We ran rVV10 on GeIn2Te4 (R3m) and found that its electronic DOS in a window of about ±0.2 eV centered on the Fermi energy is 0.255 states/eV per atom.
When triclinic CdPb5S2Se4 (P1) is calculated with r2SCAN (remark: doubtful: two programs disagree under PBEsol), the volume per atom is 27.8 Å³ per atom.
When trigonal HgCd3S2Te2 (P3m1) is calculated with PBEsol, the elastic stiffness c44 is 11.57 GPa, the polycrystalline Poisson's ratio ν (Hill average) is 0.369, the vL (polycrystal) is 3.330 km s⁻¹, the isotropic aggregate VS is 1.519 km s⁻¹ and the ΘD (elastic) is 165.1 K.
When tetragonal TaZnAl2 (I-4m2) is calculated with HSE06, the electronic DOS in a window of about ±0.2 eV centered on the Fermi energy is 0.262 states/eV per atom, the mean Fermi velocity ⟨vF⟩ is 6.962 10⁵ m/s, the G_VRH is 91.65 GPa, the Young's modulus E in the Hill approximation is 223.8 GPa, the elastic stiffness c11 is 215.0 GPa and the elastic stiffness c12 is 137.0 GPa.
When rhombohedral Li4CdN2 (R-3m) is calculated with PBEsol, the incompressibility is 66 GPa.
When hexagonal palladium monotelluride (+2.4% uniaxial strain along [1-100]) is calculated with PET-OMat-S (machine-learned potential), the E_strain is 2.363 meV atom⁻¹ and the σ (uniaxial, tension positive) is 1.492 GPa.
When orthorhombic V5Pd (Cmmm) is calculated with PBEsol, the lowest ω_opt(Γ) (< 0 if imaginary) is 141.4 cm^-1.
We ran PBEsol on cubic Na3OI (Pm-3m) (remark: without LO-TO splitting) and found that its highest optical phonon frequency at Γ is 313 cm^-1.
When trigonal HfSi2C3 (P3m1) is calculated with PBEsol, the volume per atom is 12.0 Å³ per atom.
We ran r2SCAN on tetragonal Ge3Si2C (I-4m2) (at 2.5 GPa) and found that its ΔV/V0 is -2.319 %.
We ran HSE06 on trigonal Mg2Zn2S3Te (P3m1) (at 4 GPa) and found that its lowest ω_opt(Γ) (< 0 if imaginary) is 34.11 cm^-1.
We ran vdW-DF-cx on tetragonal CoPtNi2N (P4/mmm) (remark: not the ground state; doubtful: it includes the strain energy of another functional's geometry) and found that its formation energy from the elements is -0.13 eV atom⁻¹.